Calculated properties

Task: estimate the PBE0-D3(BJ)/SMD//B3LYP-D4 result for the aqueous oxidation of the Ga-P bond of Ga(OH)2(H2O)-PH2 (a cluster model of GaP) by H2O2 (1 further explicit water, etchant at 1 mol/L, multistep oxidation) (remark: this method missed its lab check; includes the metal's uptake of water; the metal may hold too few waters).
Answer: Gibbs energy change ΔG for forming the prereaction complex from the separated reactants at 25 °C -4.0 kJ/mol, ΔG$_{TS1}$ relative to the sum of the isolated reactants (Ga–O bond making, T = 25 °C) 31.8 kJ/mol, G$_{rel}$ of the 1st intermediate (intact bond, new metal-bound group other than H2O, T = 25 °C, referenced to separated reactants) 12.6 kJ/mol, G(TS2, 3 H transfers) − G(separated reactants) at 25 °C 61.0 kJ/mol, Gibbs free energy of the second intermediate (bond intact, new non-water ligand on the metal) relative to the separated reactants at 25 °C 26.0 kJ/mol and G$_{rel}$(TS3) referenced to separated reactants, P-O bond making, Ga-P and O-O bond breaking plus H transfer, 25 °C 82.9 kJ/mol

Q: What does PBE0-D3(BJ)/SMD//B3LYP-D4 give for Si-C cleavage by HF$_2$⁻(aq) in Si(OH)$_3$-CH$_2$SiH$_3$ (cluster model for SiC or SiCO) (3 further explicit waters, etchant at 1 mol/L, associative path) (remark: this method missed its lab check)?
A: The Gibbs energy change ΔG for forming the prereaction complex from the separated reactants at 25 °C is 8.6 kJ/mol.

Task: estimate the r2SCAN-D4/SMD//B3LYP-D4 result for F⁻-induced Ge-Ge bond breaking in GeH$_2$(GeH$_3$)-GeH$_3$ (a germanium cluster model) in water (no further explicit waters, etchant at 1 mol/L, direct path with no adduct) (remark: this method missed its lab check; with so few waters the separated reactants lie too high, so the etchant seems too reactive).
Answer: Gibbs energy change ΔG for forming the prereaction complex from the separated reactants at 25 °C 14.7 kJ/mol and product-complex free energy at 25 °C, referenced to the free reactants 49.0 kJ/mol

Task: estimate the ωB97M-V/C-PCM//B3LYP-D4 result for Si–F bond cleavage in Si(OH)$_3$-F by H2O in aqueous solution (1 further explicit water, in pure water, associative path) (remark: this method missed its lab check).
Answer: Gibbs energy change ΔG for forming the prereaction complex from the separated reactants at 25 °C 8.7 kJ/mol, Gibbs free energy change for forming the intermediate adduct from the separated reactants at 25 °C 37.4 kJ/mol, ΔG$_{TS2}$ (Si-F breaking + 2 H transfers, T = 25 °C, relative to the free reactants) 102.7 kJ/mol and product-complex free energy at 25 °C, referenced to the free reactants 36.9 kJ/mol

Task: estimate the r2SCAN-D4/SMD//B3LYP-D4 result for rupture of the Al–O bond of Al(OH)$_2$(H$_2$O)-OAl(OH)$_2$(H$_2$O) (a molecular model of Al$_2$O$_3$) on attack by acetic acid in water (3 further explicit waters, etchant at 1 mol/L, a path on which the metal first binds the new group) (remark: this method missed its lab check; includes the metal's uptake of water; the metal may hold too few waters; forms with a further bridge, which can be much lower, were left out).
Answer: Gibbs energy change ΔG for forming the prereaction complex from the separated reactants at 25 °C -34.7 kJ/mol, ΔG$_{TS1}$ relative to the sum of the isolated reactants (Al–O bond making, T = 25 °C) -11.9 kJ/mol, ΔG(INT) relative to isolated reactants (bond unbroken, new metal-bound group other than H₂O, T = 25 °C) -51.8 kJ/mol, ΔG of TS2 vs. separated reactants (Al–O cleavage, 25 °C) 1.6 kJ/mol and product-complex free energy at 25 °C, referenced to the free reactants -36.5 kJ/mol

Q: What does PBE0-D3(BJ)/SMD//B3LYP-D4 give for the cleavage of the Cd–Te bond by aqueous OH⁻ in the Cd(OH)(H$_2$O)$_2$-TeH cluster model of CdTe (3 further explicit waters, etchant at 1 mol/L, hydrolysis) (remark: this method missed its lab check; a structure keeps a stray imaginary mode; includes the metal's uptake of water; the metal may hold too few waters)?
A: The Gibbs energy change ΔG for forming the prereaction complex from the separated reactants at 25 °C is -21.1 kJ/mol, the G(TS) − ΣG(isolated reactants) for Cd–Te bond cleavage at 25 °C is 37.3 kJ/mol and the product-complex free energy at 25 °C, referenced to the free reactants is 31.7 kJ/mol.

Task: estimate the r2SCAN-D4/SMD//B3LYP-D4 result for the Ge–Si oxidation reaction between HO$_2$⁻ and the Ge(OH)F$_2$–SiH$_3$ molecular cluster model of SiGe in aqueous solution (3 further explicit waters, etchant at 1 mol/L, multistep oxidation) (remark: this method missed its lab check).
Answer: Gibbs energy change ΔG for forming the prereaction complex from the separated reactants at 25 °C -17.4 kJ/mol, free energy of TS1 with respect to the isolated reactants at 25 °C (Ge–O formation with 2 H transfers) 2.7 kJ/mol, free-energy difference at 25 °C (first intermediate, an adduct, minus separated reactants) 0.2 kJ/mol, Gibbs energy of the second reaction intermediate referenced to the infinitely separated reactants (after bond scission, with no group in its place, 25 °C) -97.7 kJ/mol, Gibbs energy of the third transition state relative to the separated reactants (2 Ge-O bonds form and O-O breaks, 25 °C) -74.0 kJ/mol and product-complex free energy at 25 °C, referenced to the free reactants -504.4 kJ/mol

Task: estimate the ωB97M-V/SMD//B3LYP-D4 result for the Si-N bond-breaking reaction in wet etching of silicon nitride by aqueous H$_3$PO$_4$ plus H$_3$O⁺ (cluster model SiF$_3$-NHSiH$_3$) (3 further explicit waters, etchant at 1 mol/L, its parts already together, associative path) (remark: this method missed its lab check).
Answer: Gibbs energy change ΔG for forming the prereaction complex from the separated reactants at 25 °C 34.1 kJ/mol, free-energy difference at 25 °C (first intermediate, an adduct, minus separated reactants) 22.5 kJ/mol, Gibbs free energy of the second transition state (H transfer) relative to the separated reactants at 25 °C 40.3 kJ/mol, ΔG of the second intermediate vs. separated reactants (adduct, 25 °C) -3.6 kJ/mol, ΔG(TS3) vs. separated reactants (Si–O formation, H transfer, 25 °C) 4.9 kJ/mol and G(INT3, adduct) − G(separated reactants) at 25 °C -32.1 kJ/mol

Task: estimate the PBE0-D3(BJ)/SMD//B3LYP-D4 result for cleavage of the Ge-Ge linkage in the Ge cluster model Ge(GeH$_3$)$_2$(OH)-GeH$_3$ by aqueous F⁻ together with NH$_4$⁺ (3 further explicit waters, etchant at 1 mol/L, its parts already together, direct path with no adduct) (remark: this method missed its lab check).
Answer: Gibbs energy change ΔG for forming the prereaction complex from the separated reactants at 25 °C 19.7 kJ/mol, ΔG of the intermediate vs. separated reactants (bond broken, new group bound to the center, 25 °C) 113.0 kJ/mol, Gibbs free energy of the second transition state (H transfer) relative to the separated reactants at 25 °C 127.1 kJ/mol and product-complex free energy at 25 °C, referenced to the free reactants 49.2 kJ/mol

Task: estimate the PBE0-D3(BJ)/SMD//B3LYP-D4 result for the aqueous oxidation of the Ge-Si bond of Ge(OH)-Si at a corner of a ten-atom cage cut from silicon and capped with H, as on a (111) face, with Si elsewhere (a cluster model of SiGe) by HO2⁻ (3 further explicit waters, etchant at 1 mol/L, multistep oxidation) (remark: this method missed its lab check).
Answer: Gibbs energy change ΔG for forming the prereaction complex from the separated reactants at 25 °C 1.4 kJ/mol, ΔG$_{TS1}$ relative to the sum of the isolated reactants (Si–O bond making, T = 25 °C) 28.5 kJ/mol, ΔG of the pre-cleavage intermediate measured from the separated reactants at 25 °C -1.9 kJ/mol, Gibbs energy of the second transition state relative to the separated reactants (Ge-O forms, Ge-Si breaks and O-O breaks, 25 °C) 27.0 kJ/mol and product-complex free energy at 25 °C, referenced to the free reactants -396.6 kJ/mol

Task: estimate the DLPNO-CCSD(T)/CBS//B3LYP-D4 plus ωB97M-V/SMD solvation result for the aqueous cleavage of the Si-O bond of Si(OH)2F-OSi(OH)3 (a cluster model of SiO2) by acid hydrolysis with H3O⁺ (no further explicit waters, etchant at 1 mol/L, associative path) (remark: this method missed its lab check; with so few waters the separated reactants lie too high, so the etchant seems too reactive).
Answer: Gibbs energy change ΔG for forming the prereaction complex from the separated reactants at 25 °C -5.2 kJ/mol, ΔG at 25 °C from the separated reactants to the first transition state (Si–O bond formation with hydrogen transfer) 92.5 kJ/mol, Gibbs free energy change for forming the intermediate adduct from the separated reactants at 25 °C 62.4 kJ/mol, free energy of the second transition state (Si–O bond breaking and hydrogen transfer) with respect to the isolated reactants at 25 °C 81.7 kJ/mol and product-complex free energy at 25 °C, referenced to the free reactants 46.6 kJ/mol

Task: estimate the ωB97M-V/C-PCM//B3LYP-D4 result for OH⁻ attack on the Si-O bond of the SiF$_3$-OAl(OH)$_3$⁻ cluster, a model of Al silicate, in water (3 further explicit waters, etchant at 1 mol/L, associative path) (remark: this method missed its lab check; continuum solvation is poor at so high a charge; includes the metal's uptake of water; the metal may hold too few waters; forms with a further bridge, which can be much lower, were left out).
Answer: Gibbs energy change ΔG for forming the prereaction complex from the separated reactants at 25 °C 17.5 kJ/mol, free-energy difference at 25 °C (first intermediate, an adduct, minus separated reactants) 34.5 kJ/mol, ΔG of the second intermediate vs. separated reactants (adduct, 25 °C) -44.9 kJ/mol, G$_{rel}$ of the 3rd TS (2 H transfers, T = 25 °C, separated reactants as reference) 19.0 kJ/mol, G(INT3, adduct) − G(separated reactants) at 25 °C -0.6 kJ/mol and ΔG(TS4) vs. separated reactants (Si-O formation, 25 °C) 21.4 kJ/mol

Task: estimate the ωB97M-V/SMD//B3LYP-D4 result for the wet-etch step in which aqueous F⁻ breaks the Ti-O bond of the TiO$_2$ cluster model Ti(OH)$_3$-OTi(OH)$_3$ (2 further explicit waters, etchant at 1 mol/L, a path on which the metal first binds the new group) (remark: this method missed its lab check; includes the metal's uptake of water; the metal may hold too few waters; forms with a further bridge, which can be much lower, were left out).
Answer: Gibbs energy change ΔG for forming the prereaction complex from the separated reactants at 25 °C -8.1 kJ/mol, ΔG$_{TS1}$ relative to the sum of the isolated reactants (Ti–F bond making, T = 25 °C) 5.7 kJ/mol, ΔG(INT) relative to isolated reactants (bond unbroken, new metal-bound group other than H₂O, T = 25 °C) -30.8 kJ/mol, ΔG of TS2 vs. separated reactants (Ti–O cleavage, 25 °C) 10.6 kJ/mol and product-complex free energy at 25 °C, referenced to the free reactants 3.9 kJ/mol

Q: What does ωB97M-V/SMD//B3LYP-D4 give for the HF-assisted oxidation by H$_2$O$_2$ in water of the Ge-Si bond in a GeH(OH)$_2$-SiH$_3$ cluster representing SiGe (3 further explicit waters, etchant at 1 mol/L, its parts already together, multistep oxidation) (remark: this method missed its lab check)?
A: The Gibbs energy change ΔG for forming the prereaction complex from the separated reactants at 25 °C is 11.9 kJ/mol, the Gibbs energy of the first transition state relative to the separated reactants (Si-F forms, Ge-Si breaks and 4 H transfers, 25 °C) is 49.1 kJ/mol, the Gibbs energy of the first intermediate relative to the separated reactants (with the bond broken and nothing in its place, 25 °C) is 0.9 kJ/mol, the Gibbs energy of the second reaction intermediate referenced to the infinitely separated reactants (after bond scission, with no group in its place, 25 °C) is -6.0 kJ/mol, the G$_{rel}$ of the 3rd TS (2 H transfers, T = 25 °C, separated reactants as reference) is 7.5 kJ/mol and the free energy of the third intermediate referenced to infinitely separated reactants (bond cleaved, no new group in its place) at 25 °C is -2.7 kJ/mol.

Q: What does LC-ωPBE-D3(BJ)/SMD//B3LYP-D4 give for Si-C cleavage by OH⁻(aq) in SiF$_3$-CH$_2$Si(OH)$_3$ (cluster model for SiC or SiCO) (3 further explicit waters, etchant at 1 mol/L, associative path) (remark: this method missed its lab check)?
A: The Gibbs energy change ΔG for forming the prereaction complex from the separated reactants at 25 °C is -7.5 kJ/mol, the Gibbs energy of the first transition state relative to the separated reactants (2 Si-O bonds form and H transfer, 25 °C) is 44.9 kJ/mol, the Gibbs free energy change for forming the intermediate adduct from the separated reactants at 25 °C is -14.8 kJ/mol, the ΔG of TS2 vs. separated reactants (Si–C cleavage + H transfer, 25 °C) is 77.9 kJ/mol and the product-complex free energy at 25 °C, referenced to the free reactants is -149.4 kJ/mol.

Task: estimate the ωB97M-V/SMD//B3LYP-D4 result for aqueous Si-Si bond oxidation by H$_2$O$_2$ with added HF in the Si(SiH$_3$)$_3$-SiH$_3$ cluster used to model silicon (3 further explicit waters, etchant at 1 mol/L, its parts already together, multistep oxidation) (remark: this method missed its lab check).
Answer: Gibbs energy change ΔG for forming the prereaction complex from the separated reactants at 25 °C 28.8 kJ/mol, free energy of TS1 with respect to the isolated reactants at 25 °C (Si–F formation with 2 H transfers) 76.3 kJ/mol, Gibbs energy at 25 °C of intermediate 1 (bond not yet cleaved) with respect to the infinitely separated reactants 74.1 kJ/mol, free energy of the second transition state (Si–Si bond breaking) with respect to the isolated reactants at 25 °C 79.0 kJ/mol, Gibbs energy of the second reaction intermediate referenced to the infinitely separated reactants (after bond scission, with no group in its place, 25 °C) 72.3 kJ/mol and Gibbs energy of the third transition state relative to the separated reactants (Si-O forms, O-O breaks and H transfer, 25 °C) 117.3 kJ/mol

Task: estimate the ωB97M-V/C-PCM//B3LYP-D4 result for the Si(OH)$_3$-Si(SiH$_3$)$_3$ + CH3CO3H reaction (aqueous Si-Si oxidation, cluster model of Si) (3 further explicit waters, etchant at 1 mol/L, multistep oxidation) (remark: this method missed its lab check).
Answer: Gibbs energy change ΔG for forming the prereaction complex from the separated reactants at 25 °C 25.1 kJ/mol, ΔG at 25 °C from the separated reactants to the first transition state (Si–O bond formation with hydrogen transfer) 80.2 kJ/mol, free-energy difference at 25 °C (first intermediate, an adduct, minus separated reactants) 66.4 kJ/mol, ΔG of the second intermediate vs. separated reactants (adduct, 25 °C) 50.1 kJ/mol, ΔG$_{TS3}$ (relative to separated reactants, Si-O formation, Si-Si cleavage, O-O cleavage, H transfer, T = 25 °C) 71.6 kJ/mol and product-complex free energy at 25 °C, referenced to the free reactants -498.6 kJ/mol

Task: estimate the r2SCAN-D4/SMD//B3LYP-D4 result for the aqueous cleavage of the Si-Si bond of SiH2(SiH3)-SiH3 (a cluster model of silicon) by OH⁻ (2 further explicit waters, etchant at 1 mol/L, associative path) (remark: this method missed its lab check).
Answer: Gibbs energy change ΔG for forming the prereaction complex from the separated reactants at 25 °C 30.1 kJ/mol, ΔG$_{TS1}$ relative to the sum of the isolated reactants (Si–O bond making, T = 25 °C) 38.2 kJ/mol, free-energy difference at 25 °C (first intermediate, an adduct, minus separated reactants) 24.3 kJ/mol, free energy of the second transition state (Si–Si bond breaking) with respect to the isolated reactants at 25 °C 41.1 kJ/mol, Gibbs free energy change at 25 °C from the separated reactants to the second intermediate, with the bond broken and a new group bonded to the central atom 26.8 kJ/mol and Gibbs free energy of TS3 (H transfer) relative to the separated reactants at 25 °C 20.0 kJ/mol

Q: What does PBE0-D3(BJ)/SMD//B3LYP-D4 give for F⁻ cleavage of the Si-O bond in Si(C$_6$H$_5$)(OH)$_2$-OSiH$_3$, a cluster model of a low-k film or silane monolayer, in aqueous solution (3 further explicit waters, etchant at 1 mol/L, associative path) (remark: this method missed its lab check)?
A: The Gibbs energy change ΔG for forming the prereaction complex from the separated reactants at 25 °C is 5.7 kJ/mol, the ΔG$_{TS1}$ relative to the sum of the isolated reactants (Si–F bond making, T = 25 °C) is 38.2 kJ/mol, the Gibbs free energy change for forming the intermediate adduct from the separated reactants at 25 °C is 35.5 kJ/mol, the ΔG of TS2 vs. separated reactants (Si–O cleavage, 25 °C) is 61.3 kJ/mol and the product-complex free energy at 25 °C, referenced to the free reactants is 22.2 kJ/mol.

Task: estimate the LC-ωPBE-D3(BJ)/SMD//B3LYP-D4 result for the aqueous cleavage of the Si-O bond of Si(OSiH3)F2-OSiH3 (a cluster model of SiO2) by H3PO4 (4 further explicit waters, etchant at 1 mol/L, associative path) (remark: this method missed its lab check).
Answer: Gibbs energy change ΔG for forming the prereaction complex from the separated reactants at 25 °C 29.0 kJ/mol, ΔG$_{TS1}$ relative to the sum of the isolated reactants (Si–O bond making, T = 25 °C) 48.3 kJ/mol, free-energy difference at 25 °C (first intermediate, an adduct, minus separated reactants) 28.7 kJ/mol, ΔG of the second intermediate vs. separated reactants (adduct, 25 °C) 42.7 kJ/mol, TS3 free energy vs. free reactants (Si-O bond rupture, 25 °C) 55.5 kJ/mol and product-complex free energy at 25 °C, referenced to the free reactants 45.0 kJ/mol

Q: What does r2SCAN-D4/SMD//B3LYP-D4 give for aqueous-phase scission of the silicon–oxygen bond in Si(OH)$_3$-OSiH$_3$ (a molecular model for SiO$_2$) by H$_3$PO$_4$ (2 further explicit waters, etchant at 1 mol/L, associative path) (remark: this method missed its lab check)?
A: The Gibbs energy change ΔG for forming the prereaction complex from the separated reactants at 25 °C is 11.5 kJ/mol, the free-energy difference at 25 °C (first intermediate, an adduct, minus separated reactants) is 30.3 kJ/mol, the Gibbs free energy of the second transition state (H transfer) relative to the separated reactants at 25 °C is 57.1 kJ/mol, the TS3 free energy vs. free reactants (Si-O bond rupture, 25 °C) is 60.5 kJ/mol and the product-complex free energy at 25 °C, referenced to the free reactants is 15.4 kJ/mol.

Q: What does ωB97M-V/C-PCM//B3LYP-D4 give for the aqueous cleavage of the Sc-O bond of Sc(OH)2(H2O)-OSc(OH)2(H2O) (a cluster model of Sc2O3) by HCl (3 further explicit waters, etchant at 1 mol/L, its parts already together, a path on which the metal first binds the new group) (remark: this method missed its lab check; includes the metal's uptake of water; the metal may hold too few waters; forms with a further bridge, which can be much lower, were left out)?
A: The Gibbs energy change ΔG for forming the prereaction complex from the separated reactants at 25 °C is -154.5 kJ/mol, the ΔG(INT) relative to isolated reactants (bond unbroken, new metal-bound group other than H₂O, T = 25 °C) is -173.9 kJ/mol, the ΔG of TS2 vs. separated reactants (Sc–O cleavage, 25 °C) is -125.8 kJ/mol and the product-complex free energy at 25 °C, referenced to the free reactants is -139.2 kJ/mol.

Q: What does ωB97M-V/SMD//B3LYP-D4 give for the aqueous cleavage of the Si-O bond of Si(OH)2-O in the ring Si(OH)2O(SiH2O)2 (a cluster model of strained SiO2) by H3PO4 with H3O⁺ (3 further explicit waters, etchant at 1 mol/L, its parts already together, associative path) (remark: this method missed its lab check)?
A: The Gibbs energy change ΔG for forming the prereaction complex from the separated reactants at 25 °C is 31.1 kJ/mol, the ΔG$_{TS1}$ relative to the sum of the isolated reactants (Si–O bond making, T = 25 °C) is 62.4 kJ/mol, the free-energy difference at 25 °C (first intermediate, an adduct, minus separated reactants) is 53.8 kJ/mol, the G(TS2, 2 H transfers) − G(separated reactants) at 25 °C is 69.9 kJ/mol, the ΔG of the second intermediate vs. separated reactants (adduct, 25 °C) is 57.9 kJ/mol and the G$_{rel}$ of TS3 (breaking Si···O bond, 2 H transfers, zero at separated reactants, 25 °C) is 71.6 kJ/mol.

Q: What does ωB97M-V/SMD//B3LYP-D4 give for the oxidation of Si(OH)$_2$F-CH$_2$SiH$_3$ at its Si-C bond by HO$_2$⁻ ion in water (cluster model of SiC or SiCO) (3 further explicit waters, etchant at 1 mol/L, multistep oxidation) (remark: this method missed its lab check)?
A: The Gibbs energy change ΔG for forming the prereaction complex from the separated reactants at 25 °C is -17.2 kJ/mol, the ΔG$_{TS1}$ relative to the sum of the isolated reactants (Si–O bond making, T = 25 °C) is 14.9 kJ/mol, the Gibbs free energy change for forming the intermediate adduct from the separated reactants at 25 °C is -9.4 kJ/mol and the product-complex free energy at 25 °C, referenced to the free reactants is -323.0 kJ/mol.